Computed values

Q: What does r2SCAN on r2SCAN+rVV10 geometries give for a freestanding (001)-oriented HfO$_2$ thin film 6 cation layers thick, cut from the ferroelectric orthorhombic Pca2_1 phase (polar c axis, 2 O replaced by 2 F apiece on each surface per 26 Å² cell, faces labeled by the as-cut polarization) (remark: not checked against measurements; the film left that phase as it relaxed, and what it became depends on the search)?
A: The slab excess energy over the bulk crystal and isolated HF and H$_2$O at 0 K, divided by the combined area of both faces is -1.622 J/m^2, the relative energy (references: monoclinic P21/c bulk, free HF and free H$_2$O, 0 K) is -380.4 meV per cation and the vacuum level on the side the polarization points toward minus that on the opposite side is 0.00 eV.

Q: What does LDA on r2SCAN+rVV10 geometries give for a free-standing (001) film of 6 cation layers cut from polar orthorhombic (Pca21) Hf0.5Zr0.5O2 (polar axis c, Hf and Zr in alternate planes, with 2 × (OH⁻ added on the positive face and H⁺ added on the negative face) per 26 Å² cell, faces named by its polarization as cut) (remark: not checked against measurements; the film left that phase as it relaxed, and what it became depends on the search)?
A: The slab energy in excess of the bulk crystal and free H$_2$O at 0 K, divided by the total area of both surfaces is 0.212 J/m^2 and the energy measured from the monoclinic (P21/c) bulk and a reservoir of free H$_2$O at 0 K is 102.1 meV per cation.

Task: estimate the PBEsol on r2SCAN+rVV10 geometries result for a freestanding (111)-oriented ZrO$_2$ thin film 2 cation layers thick, cut from the ferroelectric orthorhombic Pca2_1 phase ([001] polar axis, 1×2 in-plane cell, O²⁻ excess on the positive side and deficit on the negative side of 1 each per 92 Å² cell, sides defined by the as-cut polarization) (remark: not checked against measurements; the film left that phase as it relaxed, and what it became depends on the search).
Answer: surface excess energy per unit area relative to the parent crystal, averaged over both sides 1.036 J/m^2, ΔE$_{tot}$ w.r.t. the bulk P21/c phase 792.0 meV per cation, reaction energy ΔE$_r$ for placing charges on the bare slab's two surfaces (per pair, exothermic if negative) -1.539 eV and vacuum level on the side the polarization points toward minus that on the opposite side 0.03 eV